{"compound": "α-cristobalite SiO2(101) with 4.9 single silanols per nm²", "system": "reaction O-H* + La(iPrCp)3 → O-La(iPrCp)2* + iPrCpH (first ligand exchange), 1.63 nm² cell", "method": "r²SCAN+rVV10", "shift in the cell's dipole toward the vacuum after the step and purge of any gaseous product, referenced to the pre-step surface [e Å]": 0.77}
{"compound": "bare p(2×2)-reconstructed Si(100) with tilted dimers", "system": "reaction ZrCp(NMe2)3 → Zr(C5H5)(NMe2)2* + NMe2* (dissociative adsorption), 1.18 nm² cell", "method": "r²SCAN+rVV10", "remark": "crowded by its periodic images", "change in outward dipole moment per cell from the initial surface to the transition state [e Å]": 1.06, "Hirshfeld charge on the reacting Zr atom in the transition state [e]": 0.88, "Hirshfeld charge on the reacting N atom in the transition state [e]": -0.17}
{"compound": "H-covered Ge(111) with one adatom bound to each topmost Ge", "system": "etch step (*Ge)3GeF + HF(g) + NH3(g) → (*Ge)2GeF2 + *GeH + NH3(g) (HF breaking the Ge-Ge back bond, with NH3 as the proton's relay), 1.25 nm² cell", "method": "r²SCAN+rVV10", "shift in the out-of-plane dipole per cell relative to the pre-step surface (positive toward vacuum, after reaction and loss of any volatile product) [e Å]": -0.12}